ωB97M-V//r²SCAN+rVV10 gives the etch step (*Si)2SiF2 + HCl(g) → (*Si)SiClF2 + *SiH (HCl breaking the Si-Si back bond; once the site has reacted with 1 HF) on Si(111), with one H on each top Si atom (1.15 nm² cell) (remark: not checked against measurements) an E_ads before reaction (negative = bound) of -0.20 eV and a reaction energy with the separated reactants as the zero of energy of -0.80 eV. RPBE//r²SCAN+rVV10 gives the etch step *NH + HCl(g) → Cl (on 1 Al) + *NH-H (HCl splitting its H-Cl bond; once the site has reacted with 1 HCl) on bare AlN(10-10) (0.93 nm² cell) (remark: not checked against measurements) an adsorption energy E_ads before reaction (negative = exothermic) of -0.17 eV and a product energy minus the sum of the isolated reactant energies of -1.71 eV.